SCAN0 run on Cl1 Ge1 I1 in Pnma, orthorhombic, on the lattice of SnClI finished: calculated smallest direct gap = 3.786 eV
DFT (r2SCAN) run on MnP-type WP, -1% biaxial strain in the (010) plane (remark: without LO-TO splitting) finished: top zone-centre optical mode = 438 cm-1